First-principles data

amorphous InGaZnO4 (cooled at 3 K/ps), O atom (bonded to 3 Ga; 3.71 Å from the defect) at an O vacancy holding one H (charge -1; as H on metal; the missing O was bonded to 1 In, 1 Ga and 2 Zn; nearest metals Ga at 1.7 Å, Zn at 1.9 Å, In at 2.4 Å, Zn at 2.5 Å and Ga at 3.5 Å) by r2SCAN (remark: not checked against measurements; a learned potential made the glass; it may ionize in a larger cell; metals trap two of the electrons, and in HSE06 such forms are almost never as stable as charge +1; without the cell's charged background, about 0.2 eV higher per unit of positive charge; with the core hole its sign may differ) -> O 1s XPS binding energy shift (initial-state approximation) referenced to the mean of all O sites in the defect-free film 0.38 eV, initial-state oxygen 1s core-electron binding energy minus that of the same atom without the defect -0.13 eV